Simulation summary

Calculations on a bismuth-on-tellurium substitution (Bi_Te) (next to 2 Pb and 4 Sn) in tetragonal PbSnTe2 (P4/mmm) (1 in every 16 substituted) with PET-MAD-S 1.6 (machine-learned potential) yield a substitution energy E_sub of 1.08 eV. Calculations on Sb substituting for Mg in MgHg2STe2 (P3m1) (1 in 4) with GGA-PBEsol yield a substitution energy E_sub of 2.80 eV. With GGA-PBE, we obtain for an arsenic-on-silicon substitution (As_Si) (next to 4 Ni) in orthorhombic CoNi3Si8 (Pmmm) (1 in every 16 substituted) (remark: doubtful: it includes the strain energy of another functional's geometry) a substitution energy E_sub of 0.90 eV. Calculations on an arsenic-on-sulfur substitution (As_S) in hexagonal Hf2N2S (P6_3/mmc) (1 in every 6 substituted) with GGA-PBEsol yield a substitution energy E_sub of 2.83 eV. With revPBE, we obtain for a tin-on-germanium substitution (Sn_Ge) in tetragonal Zr2Ge2PCl (P4mm) (1 in every 8 substituted) (remark: doubtful: it includes the strain energy of another functional's geometry) a substitution energy E_sub of 0.86 eV. With PBE+D3(BJ), we obtain for an arsenic-on-selenium substitution (As_Se) (site 2 of 2) in trigonal ordered GaSe0.5S0.5 (P3m1) (1 in every 8 substituted) a substitution energy E_sub of 1.65 eV. Calculations on a silver-on-platinum substitution (Ag_Pt) (site 3 of 4) in monoclinic ordered PtGe0.25Si0.75 (Pm) (1 in every 16 substituted) with GGA-PBEsol yield a substitution energy E_sub of 1.89 eV. With GGA-PBEsol, we obtain for a gold-on-ruthenium substitution (Au_Ru) in orthorhombic RuB2 (ruthenium diboride) (Pmmn) (1 in every 8 substituted) a substitution energy E_sub of 4.29 eV. Calculations on an aluminum-on-zinc substitution (Al_Zn) in trigonal CaZn2As2 (P-3m1) (1 in every 12 substituted) with PET-OMat-S+D3(BJ) (machine-learned potential) yield a substitution energy E_sub of 0.18 eV. Calculations on a nitrogen-on-carbon substitution (N_C) (site 3 of 5) in trigonal SiC (silicon carbide) (P3m1) (1 in every 20 substituted) with PBEsol+D3 (remark: doubtful: it includes the strain energy of another functional's geometry) yield a substitution energy E_sub of -1.14 eV. Calculations on an antimony-on-silicon substitution (Sb_Si) in orthorhombic ordered Ge0.75Si0.25O2 (Cmmm) (1 in every 4 substituted) with PET-OMat-S (machine-learned potential) yield a substitution energy E_sub of 4.31 eV. Calculations on a chromium-on-tungsten substitution (Cr_W) (site 3 of 4) in orthorhombic ordered WS1.5Se0.5 (Pmm2) (1 in every 8 substituted) with GGA-PBE (remark: doubtful: it includes the strain energy of another functional's geometry) yield a substitution energy E_sub of 0.73 eV. With SevenNet-0 (machine-learned potential), we obtain for Zn substituting for Sb (site 2 of 2) in GeSb2Se2Te2 (R3m) (1 in 8) (remark: doubtful: it includes the strain energy of another functional's geometry) a substitution energy E_sub of -0.42 eV. With GGA-PBEsol, we obtain for an iridium-on-platinum substitution (Ir_Pt) in half-Heusler TiPtGe (1 in every 8 substituted) (remark: doubtful: it includes the strain energy of another functional's geometry) a substitution energy E_sub of 0.72 eV. With GGA-PBE, we obtain for a germanium-on-silicon substitution (Ge_Si) (next to 1 Mo, 5 Si and 4 W) in orthorhombic ordered W0.75Mo0.25Si2 (Pmmm) (1 in every 16 substituted) a substitution energy E_sub of 0.71 eV. With r2SCAN meta-GGA, we obtain for a chlorine-on-sulfur substitution (Cl_S) in tetragonal ordered CdS0.5Se0.5 (P4/nmm) (1 in every 8 substituted) (remark: doubtful: it includes the strain energy of another functional's geometry) a substitution energy E_sub of -0.74 eV.